First-principles data

In experiments on unstrained Nb2O5 (amorphous), the band gap is 3.4 eV. GLLB-SC predicts that R-Nb2O5 (space group C2/m) (+1.5% uniaxial strain along [010]) has a calculated band-gap energy of 4.38 eV.